interstitial C at the (8 -9 1 5)/(4 -3 -1 -15) asymmetric grain boundary (86°) of hcp Ru (site ranked 8 of 84 from the most stable by a learned potential, 0.97 solute atoms per nm²) was studied in r²SCAN, where its shortest carbon-ruthenium distance equals 2.01 Å, its net atomic charge of the C solute from Bader analysis equals -0.89 e and its V_Vor of solute C equals 9.3 Å^3. Within scalar-relativistic PBE0, a neutral Na atom interacting with a neutral In atom in vacuum (lowest electronic state found, head-on collision, by centre-of-mass energy) (remark: not checked against measurements) is found to have a minimum approach distance at an energy of 1000 eV of 0.508 Å and a minimum approach distance at an energy of 3000 eV of 0.3381 Å.